formula  space group  case  theory  vacancy-induced Δμ$_{tot}$ [μB]
Hf$_5$RhSb$_2$  I4/mcm  V$_\text{Hf}^{0}$ center  LDA  0.00
SrIn$_2$As$_2$  P6$_3$/mmc  V$_\text{In}^{0}$ center  r2SCAN+rVV10  0.00
Mg$_2$CdTeSe$_2$  Cmc2$_1$  V$_\text{Cd}^{0}$ center  r2SCAN+rVV10  0.00
Cs$_2$Pb$_2$Se$_3$  I2$_1$3  V$_\text{Se}^{0}$ center  r2SCAN+rVV10  0.00
CuPtPS2  Cmc21  neutral Cu vacancy  r²SCAN  0.00
SrAg  Pnma  V$_\text{Sr}^{0}$ center  r²SCAN  0.00
Rb$_2$AsS$_3$  C2/m  V$_\text{S}^{0}$ center  r²SCAN  0.00
GaAl$_4$Sb$_5$  Imm2  V$_\text{Al}^{0}$ center  r2SCAN+rVV10  0.00
Zr$_7$NbN$_8$  Fm$\bar{3}$m  V$_\text{N}^{0}$ center  r²SCAN  0.00
BaSiN$_2$  Cmce  V$_\text{N}^{0}$ center  r²SCAN  1
LiCuTe  F$\bar{4}$3m  V$_\text{Cu}^{0}$ center  r2SCAN+rVV10  0.00
CaMn7O12  Im-3  neutral O vacancy  r²SCAN  2
Ga$_3$AlP$_4$  P$\bar{4}$3m  V$_\text{Ga}^{0}$ center  r²SCAN  2.71
CuPdS$_2$  P4$_2$/mmc  V$_\text{S}^{0}$ center  r²SCAN  0.00
BaPtAu  P-6m2  neutral Au vacancy  r²SCAN  0.00
TlCu3Se2  C2/m  neutral Cu vacancy  r²SCAN  0.00